Simulation summary

Task: estimate the HSE06 on r²SCAN+rVV10 geometries result for a freestanding ZrO$_{2}$ membrane with (100) faces and 6 cation layers, derived from the monoclinic P21/c polymorph (O adatoms bound as peroxide, 1 per 28 Å² on each surface) (remark: not checked against measurements; the k-mesh can miss a band edge).
Answer: mean electron affinity χ of the two faces, referenced to the bulk conduction band minimum 3.42 eV

Task: estimate the r²SCAN+rVV10 result for a polar o-phase (Pca21) HfO$_{2}$ (111) film with 8 layers of metal ions and vacuum on both sides (polar axis along c, 4 O per surface replaced by 2 F each, per 45 Å² cell) (remark: not checked against measurements; the k-mesh can miss a band edge).
Answer: bulk-referenced electron affinity (positive polarization face) 2.83 eV and electron affinity χ of the negatively poled surface, referenced to the bulk conduction band minimum 5.19 eV

Task: estimate the one-shot HSE06 on r²SCAN+rVV10 orbitals and geometries result for a freestanding (001)-oriented tetragonal Hf$_{0.5}$Zr$_{0.5}$O$_{2}$ (P42/nmc) thin film with a thickness of 4 cation layers (orientation given in the axes of a 3.6 × 3.6 × 5.2 Å cell, Hf planes alternating with Zr planes, 2 H$_{2}$O per surface, in-plane cell area 26 Å²) (remark: not checked against measurements; it may have no barrier to the lower form; sensitive to the arrangement of H; only metastable; the k-mesh can miss a band edge).
Answer: electron affinity (EA) from the bulk conduction band minimum, higher-vacuum-level face 0.70 eV and electron affinity from the bulk CBM at the surface with the lower vacuum level 0.13 eV